Compound; Space group; Method; Result
orthorhombic SiS2; Ibam; DFT-HSE06; calculated direct gap E_g^dir 4.36 eV
triclinic Ag₂Fe₂ZrO₅; P-1; r²SCAN+U; volume per atom 12.2 Å^3/atom